Computed values

Crystal, System, Theory, Remark, Result
"interstitial O near the SiO2/Si0.5Ge0.5(001) interface, with Si0.5Ge0.5 strained to match Si", "0.8 Å into the Si0.5Ge0.5 from interface 2, bonded to 2 Si at charge 0, bonded to 2 Si at charge -2", hybrid DFT (HSE06), one site in one model; a metastable level; the defect moves or rebonds away from this site; its depth differs with its charge; this method missed its lab check, "defect transition level (-1/-2) above E_V of Si0.5Ge0.5 0.71 eV; E_C − E_t (-1/-2, Si0.5Ge0.5) 0.03 eV; thermodynamic transition level ε(-1/-2) relative to the valence band maximum of amorphous SiO2 5.32 eV; trap level (-1/-2) below E_C of a-SiO2 2.15 eV"
Ge vacancy near the pseudomorphic Si0.5Ge0.5/Si(001) interface, "7.7 Å into the Si0.5Ge0.5 from interface 1, at a site bonded to 3 Ge + 1 Si", HISS, one site in one model; one charge is only metastable; a nearby site is lower; a lower state of another sort isn't counted; the same calculation in HSE06 missed its lab check, defect transition level (+1/0) above E_V of Si0.5Ge0.5 -0.23 eV